With r2SCAN+rVV10, we obtain for Sr$_{2}$ZnAs$_{2}$ (P$\bar{6}$m2) a ρ × λ (worst axis) of 728 ×10⁻¹⁶ Ω m².
Calculations on TiFeAl5 (P4/mmm) with DFT-r2SCAN yield a ρ × λ (worst axis) of 22.3 ×10⁻¹⁶ Ω m².
Calculations on Ta$_{3}$WMo (C2/m) with DFT-r2SCAN yield a ρ × λ (worst axis) of 9.46 ×10⁻¹⁶ Ω m².
With DFT-r2SCAN, we obtain for Y$_{2}$RuIrGa$_{4}$ (Amm2) a ρ × λ (worst axis) of 16.2 ×10⁻¹⁶ Ω m².
With DFT-r2SCAN, we obtain for Y$_{2}$TiPt$_{3}$Ga$_{4}$ (P$\bar{4}$m2) a ρ × λ (worst axis) of 21.6 ×10⁻¹⁶ Ω m².
With r2SCAN+rVV10, we obtain for K$_{3}$AgSe$_{4}$ (Immm) a ρ × λ (worst axis) of 433 ×10⁻¹⁶ Ω m².
Calculations on BaMg$_{6}$Al$_{2}$ (P4/mmm) with DFT-r2SCAN yield a ρ × λ (worst axis) of 17.9 ×10⁻¹⁶ Ω m².
With DFT-r2SCAN, we obtain for Ca$_{2}$Pt$_{5}$Si$_{2}$ (P4/mmm) a ρ × λ (worst axis) of 28.7 ×10⁻¹⁶ Ω m².
With r2SCAN+U, we obtain for Magnéli phase V$_{5}$O$_{9}$ (P$\bar{1}$) a ρ × λ (worst axis) of 668 ×10⁻¹⁶ Ω m² and a transport spin polarisation of 100 %.
Calculations on Ni$_{3}$Pt (Cmmm) with DFT-r2SCAN yield a ρ × λ (worst axis) of 7.18 ×10⁻¹⁶ Ω m² and a transport spin polarisation of 20 %.
Calculations on Ca$_{2}$AgZnN (P2$_{1}$/m) with DFT-r2SCAN yield a ρ × λ (worst axis) of 62.4 ×10⁻¹⁶ Ω m².
With DFT-r2SCAN, we obtain for Ca$_{2}$Ni$_{4}$ZnGe$_{3}$ (P$\bar{4}$m2) a ρ × λ (worst axis) of 19.0 ×10⁻¹⁶ Ω m².
With DFT-r2SCAN, we obtain for La6Ge2Bi (Immm) a ρ × λ (worst axis) of 48.4 ×10⁻¹⁶ Ω m² and a transport spin polarisation of 33 %.
With DFT-r2SCAN, we obtain for Pt3Cu4Au (I4/mmm) a ρ × λ (worst axis) of 15.3 ×10⁻¹⁶ Ω m².
Calculations on Ca$_{2}$Cu$_{4}$Al$_{5}$ (Fmmm) with DFT-r2SCAN yield a ρ × λ (worst axis) of 25.2 ×10⁻¹⁶ Ω m².
Calculations on Sr$_{5}$In$_{2}$Bi (I4/mcm) with DFT-r2SCAN yield a ρ × λ (worst axis) of 75.1 ×10⁻¹⁶ Ω m² and a transport spin polarisation of -8 %.
With DFT-r2SCAN, we obtain for FeNi$_{6}$Ag (P4/mmm) a ρ × λ (worst axis) of 9.49 ×10⁻¹⁶ Ω m² and a transport spin polarisation of 61 %.
Calculations on SrHf$_{2}$Pt$_{2}$ (I4/mmm) with DFT-r2SCAN yield a ρ × λ (worst axis) of 24.1 ×10⁻¹⁶ Ω m².
Calculations on YNi$_{4}$In$_{8}$ (I4/mmm) with DFT-r2SCAN yield a ρ × λ (worst axis) of 19.4 ×10⁻¹⁶ Ω m².
Calculations on YRh$_{4}$CuGa$_{2}$ (P4/mmm) with DFT-r2SCAN yield a ρ × λ (worst axis) of 20.6 ×10⁻¹⁶ Ω m².
Calculations on Y$_{3}$PdAg$_{2}$In$_{3}$ (P$\bar{6}$2m) with DFT-r2SCAN yield a ρ × λ (worst axis) of 35.2 ×10⁻¹⁶ Ω m².
Calculations on ScTiRh$_{4}$Al$_{2}$ (P4/mmm) with DFT-r2SCAN yield a ρ × λ (worst axis) of 16.0 ×10⁻¹⁶ Ω m².
Calculations on ScMg$_{3}$Rh$_{4}$ (R$\bar{3}$m) with DFT-r2SCAN yield a ρ × λ (worst axis) of 10.7 ×10⁻¹⁶ Ω m².
With DFT-r2SCAN, we obtain for Ta$_{2}$InB (P6$_{3}$/mmc) a ρ × λ (worst axis) of 24.8 ×10⁻¹⁶ Ω m².